{"compound": "MnSnTe₄Tl₂", "space_group": "I4̄2m, #121", "system": "(001) biaxial strain, ε = +1%", "method": "PBEsol+DMFT", "max. long-lived d moment (PM state) [Bohr magnetons]": 4.799, "largest instantaneous d-electron local moment [Bohr magnetons]": 4.821}
{"compound": "B₄TaW₃", "space_group": "Amm2, #38", "system": "(100) biaxial strain, ε = +3%", "method": "PET-MAD-S 1.6 (machine-learned potential)", "E_strained − E_unstrained [meV atom⁻¹]": 27.95, "average in-plane stress (tensile positive) [GPa]": 13.79}